DFT results

pristine W(110), surface W atom (bonded to 10 W, and to Si and Cl of the adsorbate; 0.1 Å above the adsorbate-free surface's top heavy atom) beside reacted SiH3Cl (split into SiH3 (on W) and Cl (on W)), coverage 0.88 per nm²
functional: RPBE ΔSCF on r2SCAN+rVV10 geometries
remark: its lab check passed, but had no case like this; other products may be lower
W 4f7/2 binding energy (referenced to the Fermi level, calibrated to one measured line): 31.23 eV
W 4f7/2 CLS relative to the substrate component: -0.16 eV